Simulation summary

tin tantalum carbide (Sn₃TaC) [Pm3̄m, cubic]; PBEsol; cell volume per atom 19.4 Å^3/atom
In₂Ga₃As₃Sb₂ [R3m, rhombohedral]; MACE-MPA-0 (machine-learned potential); E_form -0.19 eV atom⁻¹
SrBi2SnO6 [R3]; MACE-MPA-0 (machine-learned potential); cell volume per atom 16.1 Å^3/atom
lithium magnesium tin sulfide (Li₂MgSnS₄) [P2/m, monoclinic]; PBEsol (remark: doubtful); harmonic mean of the directional hole effective masses 0.759 m_e
cesium thallium oxide (CsTlO₂) [R3̄m, rhombohedral], under biaxial strain of -2.25% in the (0001) plane; PBEsol; lowest ω_opt(Γ) (< 0 if imaginary) 51.81 cm⁻¹; one-third of the trace of the high-frequency dielectric tensor 5.531; polarization-averaged long-wavelength refractive index 2.352
Al₂B₃P₄Sb [R3m, rhombohedral]; optB88-vdW; harmonic mean of the directional hole effective masses 0.346 m_e
LiZrIrSn intermetallic [F4̄3m, cubic]; HSE06; lowest ω_opt(Γ) (< 0 if imaginary) 157.6 cm⁻¹
Rh₃Ru intermetallic [Pm3̄m, cubic]; optB86b-vdW; calculated band gap 0.00 eV
hafnium tin sulfide (HfSn₂S₆) [R3̄, rhombohedral], pressurized to 1.5 GPa; r2SCAN+D3(BJ); lattice parameter along the a axis 6.306 Å; c 17.30 Å; ρ 5.088 g cm⁻³; mean nearest-neighbor separation 2.556 Å; minimum first-shell distance around S 2.556 Å; largest S–ligand distance in the first coordination shell 2.560 Å
ordered Mg₀.₅Cd₀.₅At₂ [I4₁/a, tetragonal]; rVV10; E_form -0.77 eV atom⁻¹
scandium iridium copper boride (ScIr₂CuB₂) [Cmmm, orthorhombic]; LDA (remark: doubtful: it includes the strain energy of another functional's geometry); E_form -0.46 eV atom⁻¹
CsRbLiRhBr₆ [P3m1, trigonal]; PBEsol; K0 12 GPa
aluminum tantalum niobium oxide (Al₂TaNbO₈) [Immm, orthorhombic]; r2SCAN+D3(BJ)-ATM (remark: doubtful: it includes the strain energy of another functional's geometry); E_form -3.11 eV atom⁻¹
CdHg₃Se₂STe [Cm, monoclinic]; HSE06; cell volume per atom 29.9 Å^3/atom
TiNiCoAl [F-43m], at 8 GPa; r²SCAN; lowest ω_opt(Γ) (< 0 if imaginary) 177.1 cm⁻¹
Al₂In₂AsBi₃ [Pmm2, orthorhombic]; N12; cell volume per atom 32.4 Å^3/atom
lead sulfide (PbS) [P2₁/m, monoclinic], pressurized to 1.5 GPa; LDA; calculated direct gap Eg,dir 0.444 eV; vs experiment: PbS (rocksalt, Fm-3m) at ambient pressure: smallest direct gap 0.41 eV (300 K)
ordered Mg₀.₅Zn₀.₅Se [Pmn2₁, orthorhombic]; SevenNet-0 (machine-learned potential); K0 45 GPa
Sn₂ZrS₄Te₂ [P3m1, trigonal]; HSE06; density of states within about 0.2 eV of the Fermi energy 0.141 states/eV per atom
diamond-cubic Ge [Fd3̄m, cubic]; PBEsol; density of states within about 0.4 eV of the Fermi energy 0.047 states/eV per atom
lanthanum nickel aluminum silicide (La₂Ni₂AlSi) [P4mm, tetragonal]; PET-OMat-S (machine-learned potential); K0 56 GPa
Ti6Al3C2N [Cm], +2.4% biaxial strain in the (010) plane; HSE06; density of states within about 0.4 eV of the Fermi energy 0.337 states/eV per atom; strain-induced change in total energy 16.25 meV/atom; average in-plane normal stress (+ tensile, − compressive) 7.740 GPa
vanadium oxide (V₂O₅) [P1̄, triclinic]; GW (G0W0 from HSE06); calculated band gap 4.08 eV; vs experiment: V2O5 (Pmmn): band gap 2.34 eV
silver cadmium indium oxide (AgCd₂InO₄) [I4̄2m, tetragonal]; PBEsol; calculated band gap 0.00 eV
ordered K₁.₅Rb₀.₅S [P4̄m2, tetragonal], pressurized to 0.5 GPa; LDA (remark: without LO-TO splitting); highest Γ-point phonon frequency 210 cm⁻¹
Re3S2SeTe3 [Cm], at 6 GPa; r2SCAN+D3(BJ); calculated band gap 0.00 eV
Ca₂H₂BrI [P4mm, tetragonal]; PET-MAD-S 1.6+D3(BJ) (machine-learned potential) (remark: without LO-TO splitting); highest Γ-point phonon frequency 982 cm⁻¹
Pb3Hg2SeTe4 [R-3m]; r²SCAN; E_form -0.32 eV atom⁻¹
lithium lutetium telluride (LiLuTe₂) [R3̄m, rhombohedral]; B3PW91; calculated direct gap Eg,dir 3.538 eV
TiTaHfRu₃ intermetallic [P3m1, trigonal]; HSE06; E_form -0.82 eV atom⁻¹
Y₃PS₂ [P3̄m1, trigonal]; HSE06 (remark: doubtful: it includes the strain energy of another functional's geometry); E_form -2.14 eV atom⁻¹
AgCuMgSiTe₄ [I4̄, tetragonal]; r²SCAN; lowest ω_opt(Γ) (< 0 if imaginary) 40.79 cm⁻¹